Simulation summary

Compound & Symmetry & Case & Method & Remark & E$_{form}$ [eV] \\
\hline
TaWSi4 & C2/m & neutral Si-on-W antisite, 36-atom cell, from the pure elements & MACE-MPA-0 (machine-learned potential) & - & 3.67 \\
Ge$_{3}$N$_{8}$Si$_{3}$ & R$\bar{3}$m & neutral germanium-on-silicon antisite defect (4-fold site), 28-site supercell, all Δμ = 0 relative to the elemental phases & PET-MAD-S 1.6 (machine-learned potential) & - & 2.20 \\
BiCuOTe & P4/nmm & neutral bismuth vacancy defect, 32-site supercell, all Δμ = 0 relative to the elemental phases & GGA-PBE & - & 0.18 \\
C$_{3}$Ge$_{2}$Si$_{5}$ & P3m1 & neutral silicon-on-carbon antisite defect (site 2 of 3), 30-site supercell, all Δμ = 0 relative to the elemental phases & PET-MAD-S 1.6 (machine-learned potential) & - & 1.26 \\
C$_{2}$HfZr & R$\bar{3}$m & neutral hafnium vacancy defect, 28-site supercell, all Δμ = 0 relative to the elemental phases & revPBE & doubtful: it includes the strain energy of another functional's geometry & 9.01 \\
PtSeTe & P3m1 & neutral platinum-on-selenium antisite defect, 27-site supercell, all Δμ = 0 relative to the elemental phases & GGA-PBE & doubtful: it includes the strain energy of another functional's geometry & 0.44 \\
gallium arsenide & I$\bar{4}$m2 & neutral gallium vacancy defect, As-rich chemical potentials, 32 atoms per supercell, biaxial ε$_{∥}$ = -2% in (001) & PET-OMat-S (machine-learned potential) & - & 2.12 \\
AsGeSe & - & neutral selenium vacancy defect in a sheet, 24-site supercell, all Δμ = 0 relative to the elemental phases & GGA-PBEsol & - & 1.31 \\